Simulation summary

PBEsol on HSE06 geometries predicts that H_i in rutile titanium dioxide (P42/mnm, tetragonal) (charge 0, spin 1/2, about C1 symmetry, nucleus: Ti with 6 O at 1.91 to 2.00 Å, 3.5 Å from the atom with the most spin) has a N↑ − N↓ in the atom's Voronoi cell of 0.034 electrons.

PBEsol on r²SCAN geometries predicts that Al at an Ta site in a-Ta50C25N25 (mean across local environments, one per site) (remark: not checked against measurements; a learned potential made the glass; only 2 sites gave a value; sites were chosen for an easy hop of the host's atom) has an E_bind to an adjacent Ta vacancy (> 0 for attraction) of 0.28 eV.